Simulation summary

Crystal; Space group; System; Theory; Remark; Result; observed
AlCo2Cu; C2/c, No. 15; -; PBEsol; -; "density of states N(E) averaged over approximately E_F ± 0.2 eV 1.056 states/eV per atom; spin polarization near the Fermi level -45.82 %; largest local magnetic moment (spin contribution) 1.101 Bohr magnetons"; -
PtSi8Ti7; Pm, No. 6; silicon-site arsenic (site 1 of 8), 1 out of 16; PET-OMAD-S (machine-learned potential); -; substitution energy E_sub 0.5 eV; -
FeNiV6; Pm-3, No. 200; -; LAK; -; density of states N(E) averaged over approximately E_F ± 0.4 eV 0.820 states/eV per atom; -
ordered AlP0.5As0.5(11-20) slab; P3m1, No. 156; 9.8 Å thick layer; PBEsol; doubtful: it includes the strain energy of another functional's geometry; surface energy σ 0.8 J/m^2; -
SC16 gallium arsenide; Pa-3, No. 205; -; LDA; -; enthalpy of formation -0.2 eV per atom; GaAs (F-43m): formation enthalpy = -17.7 kcal/mol, or -0.384 eV/atom (298 K)
MgNi(110) slab; Pm-3m, No. 221; 12.8 Å thick layer; r²SCAN+rVV10; -; density of states N(E) averaged over approximately E_F ± 0.2 eV 0.511 states/eV per atom; -
HgMnSeTe; P3m1, No. 156; -; HSE06; not the ground state; calculated bandgap 0.0 eV; -
ordered Ge0.5Sn0.5S0.5Se0.5(11-20) slab; R3m, No. 160; 4.0 Å thick layer; LDA; -; electron affinity (EA) 3.8 eV; -
GeN4Si2; P2_1/m, No. 11; silicon-site cerium (site 1 of 2), 1 out of 8; PBE; -; "calculated largest gap near E_F 1.512 eV; calculated occupied-unoccupied gap 1.512 eV"; -
O4TiV(100) slab; I-4m2, No. 119; 5.6 Å thick layer; PBE; -; magnetization M 0.1 Bohr magnetons per atom; -
molybdenum(VI) oxide-II; -; two-dimensional crystal, number of layers: 2; rev-vdW-DF2; -; reciprocal of the direction-averaged inverse hole effective mass 1.196 m0; -
Hf4S12SnTi; P-1, No. 2; -; rev-vdW-DF2; -; ΔE_mix vs. C2/m Hf2SnS6 and C2/m Hf2TiS6 13.95 meV per atom; -
CaHgP; P-62m, No. 189; -; r2SCAN; -; density of states N(E) averaged over approximately E_F ± 0.4 eV 0.348 states/eV per atom; -
1T-SnSe2; P-3m1; sheet, 4 layers; TPSS; -; electron affinity (EA) 5.3 eV; SnSe2 (P-3m1): electron affinity = 5.18 eV (n-type)
Al5CuNiPt2(11-20) slab; P3m1, No. 156; 4.0 Å thick layer; PBEsol; -; WF 4.5 eV; -
CoGe4IrNi6Si4; Pm, No. 6; -; PET-OMat-S (machine-learned potential); -; "Hill shear modulus 63.44 GPa; E_VRH 167.7 GPa; frequency of the highest optical mode at Γ in the computed cell 402.2 1/cm; ΔE_mix vs. Pm CoNi3Ge2Si2 and Pm IrNi3Ge2Si2 -0.051 meV per atom; Poisson's ratio ν_H in the Hill approximation 0.322; polycrystalline longitudinal sound velocity 5.518 km s⁻¹"; -